Computed values

Q: What does DD-r²SCANH give for Cs₃TaS₂Se₂ (Fmm2, No. 42)?
A: The calculated E<sub>gap</sub> is 4.6 eV.

Q: What does BEEF-vdW give for orthorhombic MoPAs (Cmc2<sub>1</sub>, orthorhombic) (-2.25% biaxial strain in (001), no Poisson relaxation)?
A: The calculated E<sub>gap</sub> is 0.0 eV.

Q: What does r²SCAN give for RhIn2 (I4/mcm) (remark: doubtful)?
A: The calculated E<sub>gap</sub> is 0.0 eV.

Task: estimate the GW (G0W0 from HSE06) result for orthorhombic SnK<sub>2</sub>BrI<sub>3</sub> (Immm, orthorhombic).
Answer: calculated E<sub>gap</sub> 2.0 eV

Task: estimate the DD-r²SCANH result for monoclinic ordered BaGaAlSe<sub>3.5</sub>S<sub>0.5</sub> (Cm, monoclinic).
Answer: calculated E<sub>gap</sub> 3.6 eV

Q: What does HSE03+SOC give for tetragonal Al<sub>4</sub>NSb<sub>3</sub> (I-42m, tetragonal)?
A: The calculated E<sub>gap</sub> is 0.4 eV.

Task: estimate the mBJ result for rhombohedral AuScS<sub>2</sub> (R3m, rhombohedral).
Answer: calculated E<sub>gap</sub> 1.4 eV

Task: estimate the r²SCAN result for tetragonal ZnCu<sub>5</sub>Se (P4/mmm, tetragonal).
Answer: calculated E<sub>gap</sub> 0.0 eV

Task: estimate the rVV10 result for 1T-NbTe<sub>2</sub>.
Answer: calculated E<sub>gap</sub> 0.0 eV
When NbTe2 (phase not stated) is measured, the band gap is 0 eV (metallic, no gap).

Q: What does GW (G0W0 from HSE06) give for monoclinic Ge<sub>2</sub>BiSbSe<sub>5</sub> (Cm, monoclinic)?
A: The calculated E<sub>gap</sub> is 0.4 eV.

Q: What does HSE give for Ag3Ga (Pm-3m) (+1.6% biaxial strain in the (111) plane)?
A: The calculated E<sub>gap</sub> is 0.0 eV.

Task: estimate the HISS result for orthorhombic Ga<sub>2</sub>Ag<sub>3</sub>Ca (Cmmm, orthorhombic) (+2% biaxial strain in (001), no Poisson relaxation).
Answer: calculated E<sub>gap</sub> 0.0 eV

Task: estimate the HSE result for Ca2Ge4AsP3 (Pm) (+4.5% shear strain between [010] and [001]).
Answer: calculated E<sub>gap</sub> 0.0 eV

Q: What does HSE give for tetragonal ordered Ge<sub>0.75</sub>Si<sub>0.25</sub> (P-4m2, tetragonal)?
A: The calculated E<sub>gap</sub> is 1.0 eV.

Q: What does HSE give for spinel CdIn2O4 (Fd-3m) (-0.5% uniaxial strain along [001])?
A: The calculated E<sub>gap</sub> is 2.5 eV.

Q: What does HSE give for orthorhombic Ge (Pbam, orthorhombic)?
A: The calculated E<sub>gap</sub> is 0.9 eV.

Q: What does WC give for triclinic ScY<sub>3</sub>S<sub>8</sub> (P1, triclinic)?
A: The calculated E<sub>gap</sub> is 1.6 eV.

Task: estimate the HSE result for orthorhombic ordered Ga<sub>0.5</sub>Al<sub>0.5</sub>P<sub>0.25</sub>As<sub>0.75</sub> (Amm2, orthorhombic).
Answer: calculated E<sub>gap</sub> 1.9 eV

Task: estimate the MGGAC result for orthorhombic Zn<sub>2</sub>MgSe<sub>3</sub> (Imm2, orthorhombic).
Answer: calculated E<sub>gap</sub> 3.1 eV

Task: estimate the AM05 result for trigonal In<sub>3</sub>BN<sub>3</sub>P (P3m1, trigonal) (+2% biaxial strain in (11-20), no Poisson relaxation).
Answer: calculated E<sub>gap</sub> 0.0 eV

Task: estimate the r²SCAN result for hexagonal Sc<sub>2</sub>Si (P-62m, hexagonal) (lattice parameters set to Ti<sub>2</sub>Si values).
Answer: calculated E<sub>gap</sub> 0.0 eV

Task: estimate the r²SCAN result for rhombohedral SrSbH (R3m, rhombohedral).
Answer: calculated E<sub>gap</sub> 0.6 eV

Task: estimate the r²SCAN+D4 result for rhombohedral BiTlNa<sub>2</sub>Br<sub>6</sub> (R3, rhombohedral).
Answer: calculated E<sub>gap</sub> 3.3 eV

Q: What does HSE give for triclinic MgLi<sub>2</sub>SiSe<sub>3</sub>S (P1, triclinic)?
A: The calculated E<sub>gap</sub> is 4.0 eV.

Task: estimate the HSE result for orthorhombic Au<sub>4</sub>V (Fmmm, orthorhombic).
Answer: calculated E<sub>gap</sub> 0.0 eV

Q: What does r²SCAN give for monoclinic CoFBr (P2<sub>1</sub>/m, monoclinic)?
A: The calculated E<sub>gap</sub> is 1.3 eV.

Q: What does N12 give for tetragonal CuPtTi (P4/nmm, tetragonal) (lattice parameters set to TiPtAu values)?
A: The calculated E<sub>gap</sub> is 0.0 eV.

Task: estimate the PBE0+SOC result for rhombohedral Al<sub>6</sub>GaAs<sub>5</sub>Sb<sub>2</sub> (R3m, rhombohedral).
Answer: calculated E<sub>gap</sub> 1.4 eV

Task: estimate the HISS result for trigonal Al<sub>8</sub>N<sub>5</sub>P<sub>3</sub> (P3m1, trigonal) (lattice parameters set to Ga<sub>8</sub>N<sub>5</sub>P<sub>3</sub> values) (remark: doubtful).
Answer: calculated E<sub>gap</sub> 0.3 eV

Q: What does GGA-PBEsol give for cubic ordered CsSr<sub>0.5</sub>Ca<sub>0.5</sub>I<sub>3</sub> (Fm-3m, cubic)?
A: The calculated E<sub>gap</sub> is 3.6 eV.

Task: estimate the r²SCAN result for tetragonal MoHgSr<sub>2</sub>O<sub>6</sub> (I4/m, tetragonal).
Answer: calculated E<sub>gap</sub> 1.8 eV

Task: estimate the HSE result for alpha-BeO (under biaxial strain of +1% in the (10-10) plane).
Answer: calculated E<sub>gap</sub> 9.4 eV
Experiment gives unstrained BeO (bromellite, P63mc) a band gap of 10.2 eV.